DFT results

Ba2Ca2Cd2AsPBi2 (Cm) was studied in HSE06, where its average volume per atom equals 31.3 Å3/atom.